DFT results

[LDA] ordered ZnS0.5Se0.5 (I-42m), point defect P_S (site 2 of 2), P doping level: 25%: calculated largest energy gap near the Fermi level = 1.431 eV, calculated E_gap (HOMO-LUMO) = 0.000 eV
[mBJ] half-Heusler TiNiSn (F-43m): calculated largest energy gap near the Fermi level = 0.394 eV, calculated E_gap (HOMO-LUMO) = 0.394 eV
[PBEsol] GeSi13 (Cm), neutral Ge-on-Si antisite (site 4 of 13), 42-atom cell: calculated largest energy gap near the Fermi level = 0.483 eV, calculated E_gap (HOMO-LUMO) = 0.483 eV
[r²SCAN] YSc2InN4 (R-3m), point defect V_In^{×}, 32-atom supercell: calculated largest energy gap near the Fermi level = 1.291 eV, calculated E_gap (HOMO-LUMO) = 0.000 eV